DFT results

DFT-r2SCAN predicts that tetragonal (P42/nmc) ZrO2 with Tb on 6.25% of the cation sites and compensating vacancies on 1.56% of the O sites (stress-free, one quasi-random Zr30Tb2O63 cell) (remark: the same calculation in r2SCAN+rVV10 missed its lab check) has an energy difference from the polar Pca2_1 phase, E − E(Pca2_1) of 4.1 meV per formula unit.
DFT-PBEsol gives P42/nmc-phase Hf$_{0.25}$Zr$_{0.75}$O$_2$ whose cation sites are 6.25% Mg and whose O sites are 3.12% vacant, the vacancies compensating the dopant (zero stress, one Zr$_{23}$Hf$_7$Mg$_2$O$_{62}$ special quasirandom structure (SQS)) (remark: the same calculation in r2SCAN+rVV10 missed its lab check) an energy difference from the polar Pca2_1 phase, E − E(Pca2_1) of -6.1 meV per formula unit.
DFT (LDA) gives P42/nmc-phase Hf$_{0.25}$Zr$_{0.75}$O$_2$ whose cation sites are 6.25% Sr and whose O sites are 3.12% vacant, the vacancies compensating the dopant (zero stress, one Zr$_{23}$Hf$_7$Sr$_2$O$_{62}$ special quasirandom structure (SQS)) (remark: the same calculation in r2SCAN+rVV10 missed its lab check; the tetragonal cell is distorted, and is tetragonal only on average; nearer to cubic than to tetragonal) an energy difference from the polar Pca2_1 phase, E − E(Pca2_1) of -39.2 meV per formula unit.
DFT-r2SCAN gives non-polar orthorhombic (Pbcn) Hf0.5Zr0.5O2 with Sc on 9.38% of the cation sites and V on 9.38% of the cation sites (stress-free, one quasi-random Hf13Zr13Sc3V3O64 cell) (remark: not checked against measurements) an energy difference from the polar Pca2_1 phase, E − E(Pca2_1) of 9.4 meV per formula unit.
DFT-PBEsol predicts that antipolar orthorhombic (Pbca) HfO2 with Sr on 6.25% of the cation sites and Mo on 6.25% of the cation sites (stress-free, one quasi-random Hf28Sr2Mo2O64 cell) (remark: not checked against measurements) has an energy difference from the polar Pca2_1 phase, E − E(Pca2_1) of -11.6 meV per formula unit.
DFT-r2SCAN predicts that monoclinic HfO$_2$, space group P21/c, with Y on 12.5% and Mo on 6.25% of cation sites (zero stress, one Hf$_{26}$Y$_4$Mo$_2$O$_{64}$ special quasirandom structure (SQS)) (remark: not checked against measurements) has an energy difference from the polar Pca2_1 phase, E − E(Pca2_1) of -42.4 meV per formula unit.
r2SCAN+rVV10 predicts that tetragonal (P42/nmc) HfO2 with Sc on 6.25% of the cation sites and P on 6.25% of the cation sites (stress-free, one quasi-random Hf28Sc2P2O64 cell) (remark: this method missed its lab check; the tetragonal cell is distorted, and is tetragonal only on average) has an energy difference from the polar Pca2_1 phase, E − E(Pca2_1) of -84.7 meV per formula unit.
DFT-PBEsol gives tetragonal P42/nmc ZrO$_2$ with Y and V substituting 6.25% and 6.25% of the cations, respectively (zero stress, one Zr$_{28}$Y$_2$V$_2$O$_{64}$ special quasirandom structure (SQS)) (remark: the same calculation in r2SCAN+rVV10 missed its lab check) an energy difference from the polar Pca2_1 phase, E − E(Pca2_1) of -32.7 meV per formula unit.
r2SCAN+rVV10 predicts that antipolar orthorhombic (Pbca) ZrO2 with S on 1.56% of the anion sites (no applied stress or strain, modeled with a Zr$_{32}$O$_{63}$S cell) (remark: not checked against measurements) has an energy difference from the polar Pca2_1 phase, E − E(Pca2_1) of -16.0 meV per formula unit.
DFT (LDA) predicts that tetragonal (P42/nmc) ZrO2 with Mg on 3.12% of the cation sites, compensating vacancies on 1.56% of the O sites and uncompensated vacancies on 1.56% of the O sites (stress-free, one quasi-random Zr31MgO62 cell) (remark: the same calculation in r2SCAN+rVV10 missed its lab check) has an energy difference from the polar Pca2_1 phase, E − E(Pca2_1) of -4.7 meV per formula unit.
DFT-r2SCAN predicts that P21/c Hf$_{0.25}$Zr$_{0.75}$O$_2$ with 6.25% of the cations replaced by Ga, charge-balanced by O vacancies at 1.56% site concentration (zero stress, one Zr$_{23}$Hf$_7$Ga$_2$O$_{63}$ special quasirandom structure (SQS)) (remark: not checked against measurements) has an energy difference from the polar Pca2_1 phase, E − E(Pca2_1) of -47.8 meV per formula unit.
HSE06 on r2SCAN+rVV10 geometries gives antipolar orthorhombic (Pbca) HfO2 with Gd on 12.5% of the cation sites, Si on 6.25% of the cation sites and compensating vacancies on 3.12% of the O sites (stress-free, one quasi-random Hf26Gd4Si2O62 cell) (remark: not checked against measurements; the polar phase is strongly distorted) an energy difference from the polar Pca2_1 phase, E − E(Pca2_1) of 14.0 meV per formula unit.
r2SCAN+rVV10 predicts that antipolar orthorhombic (Pbca) Hf0.5Zr0.5O2 with Ga on 6.25% of the cation sites and P on 6.25% of the cation sites (stress-free, one quasi-random Hf14Zr14Ga2P2O64 cell) (remark: not checked against measurements) has an energy difference from the polar Pca2_1 phase, E − E(Pca2_1) of 25.9 meV per formula unit.
HSE06 on r2SCAN+rVV10 geometries gives the tetragonal P42/nmc phase of HfO$_2$ with La on 6.25% of the cation sublattice, 1.56% of O sites vacant for charge compensation and a further 3.12% vacant without compensation (zero stress, one Hf$_{30}$La$_2$O$_{61}$ special quasirandom structure (SQS)) (remark: the same calculation in r2SCAN+rVV10 missed its lab check; the tetragonal cell is distorted, and is tetragonal only on average) an energy difference from the polar Pca2_1 phase, E − E(Pca2_1) of 19.2 meV per formula unit.
r2SCAN+rVV10 predicts that Si/Ce-codoped ZrO$_2$ in the antipolar Pbca phase, 3.12 cation% Si and 3.12 cation% Ce (zero stress, one Zr$_{30}$SiCeO$_{64}$ special quasirandom structure (SQS)) (remark: not checked against measurements) has an energy difference from the polar Pca2_1 phase, E − E(Pca2_1) of 1.4 meV per formula unit.
DFT-r2SCAN predicts that monoclinic (P21/c) HfO2 with Y on 12.5% of the cation sites and compensating vacancies on 3.12% of the O sites, with the dopants filling adjacent cation planes in turn, normal to the polar phase's b axis (stress-free, Hf28Y4O62 cell) (remark: not checked against measurements) has an energy difference from the polar Pca2_1 phase, E − E(Pca2_1) of -26.9 meV per formula unit.
DFT-PBEsol gives antipolar orthorhombic (Pbca) Hf0.5Zr0.5O2 with Sr on 3.12% of the cation sites and Ta on 6.25% of the cation sites (stress-free, one quasi-random Zr15Hf14Ta2SrO64 cell) (remark: not checked against measurements) an energy difference from the polar Pca2_1 phase, E − E(Pca2_1) of -14.8 meV per formula unit.
r2SCAN+rVV10 predicts that P42/nmc-phase HfO$_2$ whose cation sites are 6.25% Ag and whose O sites are 4.69% vacant, the vacancies compensating the dopant (zero stress, one Hf$_{30}$Ag$_2$O$_{61}$ special quasirandom structure (SQS)) (remark: this method missed its lab check; the tetragonal cell is distorted, and is tetragonal only on average) has an energy difference from the polar Pca2_1 phase, E − E(Pca2_1) of -17.3 meV per formula unit.
DFT (LDA) predicts that tetragonal P42/nmc ZrO$_2$ with Mg and Nb substituting 3.12% and 6.25% of the cations, respectively (zero stress, one Zr$_{29}$Nb$_2$MgO$_{64}$ special quasirandom structure (SQS)) (remark: the same calculation in r2SCAN+rVV10 missed its lab check) has an energy difference from the polar Pca2_1 phase, E − E(Pca2_1) of 7.1 meV per formula unit.